First-principles data

MgZn5P4 (space group P-42m); PET-OMat-S (machine-learned potential); lowest optical phonon at the zone centre (negative if imaginary) -71.96 cm⁻¹